DFT results

tantalum molybdenum vanadium carbide (Ta4MoVC6) [C2/m]
functional: HSE06
calculated band gap: 0.00 eV